clean TiN(100), reaction [C4H9S]* + AlH3(NMe3) → H* + [C4H9S]AlH2(NMe3) (AlH3(NMe3) = trihydrido(trimethylamine)aluminium) at a full inhibitor layer of butanethiol (bound by BuSH → C4H9S* + ½ H2; 5.6 per nm²), less one molecule per cell,, 1.78 nm² supercell, gas pressure 10 Pa / transition-state theory on r²SCAN+rVV10 (remark: not checked against measurements; from a constrained structure, not a true saddle; the products lie above the transition state; the reference layer relaxed to a lower form; the top may be a constrained point on the way into the layer; with estimated vibrations) / base-10 logarithm of the reactive sticking coefficient, 250 °C: -7.7
amorphous HfO$_2$ with 6.7 OH/nm², reaction [C4H9S]* + Y(MeCp)3 → MeCp* + [C4H9S]Y(MeCp)2 (Y(MeCp)3 = tris(methylcyclopentadienyl)yttrium) at a full inhibitor layer of butanethiol (bound by BuSH + OH* → C4H9S* + H2O; 3.3 per nm²), 1.19 nm² supercell, gas pressure 10 Pa / transition-state theory on r²SCAN+rVV10 (remark: not checked against measurements; from a constrained structure, not a true saddle; one patch of a glass that a learned potential made; with estimated vibrations) / base-10 logarithm of the reactive sticking coefficient, 250 °C: -10.8
hydroxylated wurtzite ZnO(0001), with 5.6 bridging OH per nm², reaction [C6H6N]* + MoCl5 → Cl* + [C6H6N]MoCl4 at a full inhibitor layer of aniline (bound by aniline + OH* → C6H6N* + H2O; 4.9 per nm²), less one molecule per cell,, 1.44 nm² cell, gas at 10 Pa / transition-state theory on r²SCAN+rVV10 (remark: not checked against measurements; from a constrained structure, not a true saddle; the polar slab has an unscreened field; the reference layer relaxed to a lower form; with estimated vibrations) / base-10 logarithm of the reactive sticking coefficient, 400 °C: -7.2
pristine W(110), reaction WF6 → WF5* + F* at a full inhibitor layer of butanethiol (bound by BuSH → C4H9S* + ½ H2; 6.1 per nm²), 1.48 nm² supercell, gas pressure 10 Pa / transition-state theory on r²SCAN+rVV10 (remark: not checked against measurements; from a constrained structure, not a true saddle; its electronic state is in doubt; the inhibitors move aside, over an unknown barrier; the top may be a constrained point on the way into the layer; with estimated vibrations) / base-10 logarithm of the reactive sticking coefficient, 400 °C: -18.4
pristine Ru(0001), reaction RuO4 → RuO3* + O* at a full inhibitor layer of butyltrihydroxysilane (bound by Si(nBu)(OH)3 → SiC4H11O3* + ½ H2; 5.1 per nm²), 1.57 nm² supercell, gas pressure 10 Pa / transition-state theory on rev-vdW-DF2//r²SCAN+rVV10 (remark: not checked against measurements; from a constrained structure, not a true saddle; with estimated vibrations) / base-10 logarithm of the reactive sticking coefficient, 250 °C: 0.0
pristine Mo(110), reaction MoCl5 → MoCl4* + Cl* at a full inhibitor layer of iodoethane (bound by EtI → C2H5* + I*; 2.6 per nm²), less one molecule per cell,, 1.54 nm² supercell, gas pressure 10 Pa / transition-state theory on optB88-vdW//r²SCAN+rVV10 (remark: not checked against measurements; an upper limit; the inhibitors move aside, over an unknown barrier; with estimated vibrations) / base-10 logarithm of the reactive sticking coefficient, 400 °C: 0.0
bare c-TaN(100) (distorted), reaction [C2H3O2]* + Ta(NMe2)5 → NMe2* + [C2H3O2]Ta(NMe2)4* (Ta(NMe2)5 = pentakis(dimethylamido)tantalum) at a full inhibitor layer of acetic acid (bound by AcOH → C2H3O2* + ½ H2; 5.2 per nm²), 1.54 nm² supercell, gas pressure 10 Pa / transition-state theory on r²SCAN+rVV10 (remark: not checked against measurements; a structure isn't fully relaxed; from a constrained structure, not a true saddle; the ideal slab's distortion is peculiar to this cell; with estimated vibrations) / base-10 logarithm of the reactive sticking coefficient, 250 °C: -43.2
amorphous Si$_3$N$_4$ with surface densities of 4.3 NH$_2$ and 4.3 NH per nm², reaction [C5H7O2]* + Ru(PhEt)(Et-chd) → [C5H7O2]Ru(PhEt)* + Et-chd (Ru(PhEt)(Et-chd) = (1-ethyl-1,4-cyclohexadiene)(ethylbenzene)ruthenium) at a full inhibitor layer of acetylacetone (enol) (bound by Hacac + NH2* → C5H7O2* + NH3; 3.4 per nm²), 1.16 nm² supercell, gas pressure 10 Pa / transition-state theory on optB88-vdW//r²SCAN+rVV10 (remark: not checked against measurements; from a constrained structure, not a true saddle; its edge-sharing tetrahedra may be unusually reactive; one patch of a glass that a learned potential made; the products lie above the transition state; the slab has a lower form; with estimated vibrations) / base-10 logarithm of the reactive sticking coefficient, 250 °C: -19.0